Computed values

With DFT-PBEsol, we obtain for orthorhombic TiZr (Pmmn) (remark: doubtful) an average v_F of 2.407 10⁵ m/s.

Calculations on L12-ordered PtFe3 with DFT-PBE (remark: doubtful) yield an average v_F of 2.930 10⁵ m/s.

With RPBE, we obtain for Lu (P63/mmc) (at 6 GPa) (remark: doubtful) an average v_F of 3.061 10⁵ m/s.

With PBE+D2, we obtain for trigonal PdTeSe (P3m1) ((0001) plane strained biaxially by +1.5%) (remark: doubtful) an average v_F of 5.747 10⁵ m/s.